Formula	Case	Functional	Remark	Length of the F–Mo bond [Å]	Vertical distance above the highest heavy atom of the adsorbate-free surface [Å]
clean (111) surface of aluminum	F atom (in F4Mo; bonded to Mo) of reacted MoF6 (split into F4Mo (on Al) and 2 × F (on Al)), coverage 0.91 × 10¹⁴ cm⁻²	r2SCAN+rVV10	other products may be lower	1.85	2.9